| Compound | Space group | System | Theory | Remark | Energy relative to the P3m1 ordering with 14% unlike pairs [meV per atom] |
|---|---|---|---|---|---|
| trigonal MgCd2Zn3S6 | #156 | P3m1 order with 29% unlike pairs | HSE06 hybrid DFT | - | 0.880 |
| trigonal NbMoSiC3 | #156 | P3m1 order with 21% unlike pairs | HSE06 hybrid DFT | doubtful: it includes the strain energy of another functional's geometry | 19.77 |